Calculated properties

alpha-quartz silicon(IV) oxide (P3_221), technetium on the silicon site, charge +2, spin 1/2, about C2 symmetry, nucleus: O with 1 Si at 1.73 Å and 1 Tc at 1.75 Å, 1.75 Å from the atom with the most spin, mean of 2 alike by PBEsol on HSE06 geometries -> isotropic ¹⁷O hyperfine constant A_iso -3.76 MHz, anisotropic ¹⁷O hyperfine coupling constant b (A∥ = a + 2b) -13.2 MHz, electric quadrupole interaction constant eQV_zz/h of O-17 -3.75 MHz, Voronoi atomic spin population ρ 0.070 electrons